DFT results

With ωB97M-V//r2SCAN+rVV10, we obtain for the ligand transfer F* + AlCl2(CH3) → Cl* + AlFCl(CH3), which hands Cl to a top Si atom (originally bonded to 3 O and 1 F) on amorphous SiO<sub>2</sub> surface with an F coverage of 4.1 nm⁻² (1.45 nm² cell) (remark: r2SCAN+rVV10 missed its lab check on barriers; a higher saddle may lie on the way; one patch of a glass that a learned potential made; the surface is metastable, as it has a lower form) an activation energy E<sub>a</sub>, referenced to the adsorbed state of 1.06 eV, an E<sub>TS</sub> − E<sub>separated</sub> reactants of 0.19 eV, a reverse activation energy from the adsorbed products of 0.97 eV and a max_(i<j) (E<sub>j</sub> − E<sub>i</sub>) along the reaction path, including desorption of 1.17 eV.